DFT results

MnCo2Ga3(1 1 0) slab (P4/mmm, #123), 7.8 Å film / DFT-PBEsol / D(E) averaged from about 0.2 eV below to about 0.2 eV above E_F 0.781 states/eV per atom / spin polarisation of the electronic states near the Fermi level -13.48 % / highest spin moment of any atom 3.103 Bohr magnetons
hcp Ca(0001) slab (P63/mmc, #194), 16.0 Å film / DFT-r2SCAN / D(E) averaged from about 0.2 eV below to about 0.2 eV above E_F 1.259 states/eV per atom
Ti2Nb2CN3 (P4/mmm), (110) surface, 6.5 Å film / DFT-HSE06 (remark: doubtful) / D(E) averaged from about 0.2 eV below to about 0.2 eV above E_F 0.322 states/eV per atom
BaMg2Ag4Zn(11-20) slab (R-3m, #166), 11.5 Å film / r2SCAN+SOC / D(E) averaged from about 0.2 eV below to about 0.2 eV above E_F 0.484 states/eV per atom
Co4PdNi (P-6m2), (11-20) surface, 5.1 Å film / WC / D(E) averaged from about 0.2 eV below to about 0.2 eV above E_F 1.149 states/eV per atom / highest spin moment of any atom 1.940 Bohr magnetons
Hf3Al2(1 0 0) slab (P42/mnm, #136), 11.2 Å film / DFT-r2SCAN / D(E) averaged from about 0.2 eV below to about 0.2 eV above E_F 0.997 states/eV per atom
TiIrZn2 (F-43m), (110) surface, 12.9 Å film / r2SCAN+SOC (remark: doubtful: the cells may differ in a second way, such as a distortion that only some of them made, so their differences needn't come from the stated change) / D(E) averaged from about 0.2 eV below to about 0.2 eV above E_F 0.571 states/eV per atom
Zr2ZnC, (001)-oriented film, about 9 Å thick (on the ordered crystal's own axes), with Hg for the outermost Zn / DFT-PBEsol / D(E) averaged from about 0.2 eV below to about 0.2 eV above E_F 0.583 states/eV per atom
HfCoPt2 (I4/mmm, #139) / DFT-r2SCAN / D(E) averaged from about 0.2 eV below to about 0.2 eV above E_F 0.384 states/eV per atom / ⟨v_F⟩ 5.219 10⁵ m/s / spin polarisation of the electronic states near the Fermi level -9.81 % / highest spin moment of any atom 1.824 Bohr magnetons
TiSe2 (P63/mmc), sheet, 1 layer / TM / D(E) averaged from about 0.2 eV below to about 0.2 eV above E_F 0.301 states/eV per atom
YSc2Hf3N6(0 1 0) slab (C2/m, #12), 14.4 Å film / BEEF-vdW / D(E) averaged from about 0.2 eV below to about 0.2 eV above E_F 0.356 states/eV per atom
Hf2PtAu, (001)-oriented film, about 13 Å thick (on the ordered crystal's own axes), with Ti for the outermost Hf / DFT-r2SCAN / D(E) averaged from about 0.2 eV below to about 0.2 eV above E_F 0.626 states/eV per atom / spin polarisation of the electronic states near the Fermi level 6.05 % / highest spin moment of any atom 0.937 Bohr magnetons